r²SCAN run on La₈Al₂Sb₂SeS₃ (space group C2/m) finished: formation energy per atom = -1.6 eV atom⁻¹